Compound; Space group; System; Method; Specific surface energy [J m⁻²]
La3Al2O7; I4/mmm; (001) surface; r2SCAN meta-GGA; 0.94
NNb3(001); Pnma; -; r2SCAN meta-GGA; 2.72